| Crystal | Case | Functional | Remark | Result |
|---|---|---|---|---|
| *BH2N(C(CH3)(NCH3))(CH3) → *Me-amd + *BH2 over Cu(111) | Me-amd: N,N'-dimethylacetamidinate | harmonic transition-state theory on RPBE//rev-vdW-DF2 | - | log10 k_b (s⁻¹ per site, unit coverages) at 300 °C 10.6; log10 of the reactive sticking coefficient at 300 °C -18.9 |
| F–H bond scission in adsorbed HF on Ru(0001) with a F precoverage of 9.8 × 10^14 cm⁻² | slab cell with a surface area of 1.02 nm² | harmonic transition-state theory on rev-vdW-DF2 | this method missed its lab check on clean surfaces' barriers; the barrier may be too high, as the path starts above the reactants' lowest state; the layer rearranges into a higher form than its reference, and a lower one may exist | log10 k_b (s⁻¹ per site, unit coverages) at 300 °C 3.3; log10 γ (reaction probability per gas-phase collision with the surface, no blocking by the layer, 300 °C) -9.5 |
| conversion of adsorbed Mo(CH3)Cl4 and adsorbed hydrogen into adsorbed MoCl4 and adsorbed CH4 on Mo(110) | - | harmonic transition-state theory on RPBE//rev-vdW-DF2 | the path may rise further; only an estimate, as no saddle converged; a reactant or product has no intact minimum; further bonds break past the saddle | log10 k_b (s⁻¹ per site, unit coverages) at 300 °C -2.3 |
| reaction Al(dmap)Cl* → Al(dmap)* + Cl* on Al/Ni-terminated NiAl(110) | dmap: 1-dimethylamino-2-propoxide | harmonic transition-state theory on rev-vdW-DF2 | this method missed its lab check on barriers; a lower minimum than the products' lies just after the saddle | log10 k_b (s⁻¹ per site, unit coverages) at 300 °C 13.1 |
| conversion of adsorbed NH3 and adsorbed fluorine into adsorbed NH2 and adsorbed HF on Ir(111) | - | harmonic transition-state theory on rev-vdW-DF2 | this method missed its lab check on barriers | log10 k_b (s⁻¹ per site, unit coverages) at 300 °C 8.6 |
| splitting of SiF3N(CH3)2* into N(CH3)2* + SiF3* on the mixed cobalt/silicon-terminated CoSi(100) surface | - | harmonic transition-state theory on optB88-vdW//rev-vdW-DF2 | the same calculation in rev-vdW-DF2 missed its lab check on barriers; a lower minimum than the products' lies just after the saddle; the saddle is mainly another motion than the bond's breaking | log10 k_b (s⁻¹ per site, unit coverages) at 300 °C 1.2 |
| the reaction CH3NCH2* → CH3NCH* + H* on Al/Co-terminated CoAl(110) | - | harmonic transition-state theory on rev-vdW-DF2 | this method missed its lab check on barriers | log10 k_b (s⁻¹ per site, unit coverages) at 300 °C 7.1; log10 of the reactive sticking coefficient at 300 °C 0.0 |
| reaction Si2H6* → 2 SiH3* on Mo/Si-terminated tetragonal MoSi2(110) | - | harmonic transition-state theory on rev-vdW-DF2 | this method missed its lab check on barriers; it probably has a faster way to split | log10 k_b (s⁻¹ per site, unit coverages) at 300 °C 9.2; log10 of the reactive sticking coefficient at 300 °C 0.0 |